First-principles data

r2SCAN run on orthorhombic Al1 Cu2 La2 (Immm, #71) finished: bulk elastic modulus = 56 GPa
r2SCAN+rVV10 run on (001)-oriented tetragonal Pd2 Sr3 surface (I4/mmm, #139) finished: γ_surf = 0.53 J/m²
r2SCAN run on NaCl-type YbP finished: max. atomic moment = 0.49 Bohr magnetons, J_s = 0.00 T, absolute spin polarisation at the Fermi level = 0.00 %, magnetic energy difference ΔE = E_other − E_FM (lowest-energy other order) = -21 meV per magnetic atom [measured: ordered moment 0.79 μB (for Yb)]
r2SCAN run on orthorhombic Cs2 Pd3 S4 (Fmmm, #69) finished: largest principal value of the r2SCAN BTE lattice thermal conductivity tensor at 300 K = 3.96 W/(m·K)
r2SCAN+U run on orthorhombic Cr1 O7 Sb1 Y2 (Imma, #74) finished: bulk elastic modulus = 193 GPa
r2SCAN run on (10-12)-oriented hexagonal As1 C1 Ti2 surface (P63/mmc, #194) finished: γ_surf = 1.80 J/m²
r2SCAN run on La2MoN3 (Immm) finished: density ρ = 7.26 g cm⁻³, energy relative to competing phases = 39 meV/atom, cohesive energy = 5.91 eV atom⁻¹, density of states at the Fermi level = 0.45 per eV per atom
r2SCAN run on Cu2MgSiSe4 (Pmn21), (010) surface finished: VBM depth below vacuum = 5.12 eV
HSE06 run on monoclinic Cu2 S1 Se2 Sn1 (Cc, #9) finished: theoretical direct band gap = 0.43 eV, theoretical SOC-corrected band gap = 0.40 eV, density ρ = 5.37 g cm⁻³, energy relative to competing phases = 14 meV/atom
r2SCAN run on hexagonal Ba3 O9 Ru2 Ta1 (P63/mmc, #194) finished: heat of formation = -2.53 eV atom⁻¹
r2SCAN run on monoclinic Cu2 Ga1 Te3 (Cc, #9) finished: heat of formation = -0.26 eV atom⁻¹
r2SCAN run on rock-salt SrS (Fm-3m) finished: density ρ = 3.60 g cm⁻³, energy relative to competing phases = -381 meV/atom, cohesive energy = 4.84 eV atom⁻¹ [measured: density 3.643 g/cm³, cohesive energy 910 kJ/mol (heats of formation)]
Boltzmann equation in r2SCAN, with V's mass set to 24.3 run on monoclinic Mg4 O5 V1 (C2/m, #12), temperature: 300, mass of: V, mass: 24.3 (remark: without scattering by spins) finished: directionally averaged κ_L at 300 K from the r2SCAN phonon BTE with one element's mass altered = 32.72 W/(m·K), lattice thermal conductivity along the most conductive direction at 300 K (BTE, r2SCAN, atomic mass of one element changed) = 35.53 W/(m·K), r2SCAN BTE phonon thermal conductivity κ_ph in the direction of poorest heat conduction at 300 K, with one element assigned a different mass = 27.97 W/(m·K), κ_L,max/κ_L,min at 300 K (r²SCAN, BTE, mass of one element modified) = 1.27, isotopically pure average lattice thermal conductivity at 300 K (r2SCAN, BTE, one element's mass changed) = 35.63 W/(m·K), BTE-calculated LTC along the a axis at 300 K using r2SCAN with one element assigned a different mass = 33.70 W/(m·K)
r2SCAN, with independent particles run on cubic Ni1 Sb1 Zn1 (F-43m, #216) finished: film extinction coefficient at 365 nm = 2.61, optical constant n of the film at a wavelength of 365 nm = 1.76
r2SCAN run on (102)-oriented tetragonal Cu2 Ga7 Ru1 surface (P4/mnc, #128) finished: γ_surf = 1.06 J/m²
r2SCAN with the coupling to phonons run on monoclinic N4 Sc2 Zr3 (C2/m, #12), spin-orbit: if heavy finished: r2SCAN electronic specific heat coefficient γ, including any spin-orbit correction = 9.42 mJ/(mol K²)
r2SCAN run on orthorhombic Cu1 Ga1 S1 Se1 (Pmm2, #25) finished: heat of formation = -0.62 eV atom⁻¹
r2SCAN+rVV10 run on Ba2NiZn (R3m) finished: bulk elastic modulus = 18 GPa
HSE06, without spin-orbit coupling run on tetragonal Be1 Mg1 S2 (I-42d, #122) finished: theoretical absorber energy bandgap (E_g) in the photodiode = 4.15 eV
HSEsol run on orthorhombic ordered CdTe0.25S0.75 (Pmn21, #31) finished: low-frequency dielectric constant = 9.0
r2SCAN with independent particles and HSE06's gap, where absorption reaches 1 per μm run on monoclinic As4 Si2 Sr3 (C2/c, #15), gap: HSE06, wavelength: 589, thickness: 500 (remark: 0.37 eV above the gap) finished: E(α = 1 μm⁻¹) = 1.91 eV
Boltzmann equation in r2SCAN run on tetragonal Al1 Gd3 O1 (P4/mbm, #127), temperature: 300 finished: ⟨Γ/ω⟩ (phonon BTE, r2SCAN, 300 K) = 1.83 %, fractional contribution of intermode tunnelling to κ_ph at T = 300 K from the phonon Boltzmann equation in r2SCAN = 2.59 %
HSE06+D3 run on orthorhombic Mg1 O3 Se1 (Pnma, #62) finished: magnetic moment per atom = 0.00 μ_B/atom
r2SCAN run on MgFeGe (P4/nmm), (001) surface finished: γ_surf = 0.88 J/m²